amorphous In-Ga-Zn oxide (In:Ga:Zn = 2:1:1), O atom (bonded to 3 In and 1 Zn; 2.76 Å from the defect) at interstitial H (charge -1; as a hydroxyl; nearest metals In at 2.5 Å, In at 2.7 Å, Zn at 2.7 Å, In at 2.8 Å and Ga at 3.0 Å) by HSE06 on r2SCAN geometries (remark: such values missed their lab check; a learned potential made the glass; metals trap two of the electrons, and in HSE06 such forms are almost never as stable as charge +1; includes a lasting rearrangement of the glass) -> C_Q(¹⁷O) 3.25 MHz
gas-phase reaction ZrCl3(OEt) → ZrHCl3 + MeCHO by ωB97M-V//PBE0-D3(BJ) (remark: not checked against measurements) -> heat of reaction at 298 K (ΔH, negative if exothermic) 267.0 kJ/mol, free energy change ΔG for the reaction at 298 K, 1 bar 219 kJ/mol, free energy change ΔG for the reaction at 500 K, 1 bar 183 kJ/mol, free energy change ΔG for the reaction at 700 K, 1 bar 148 kJ/mol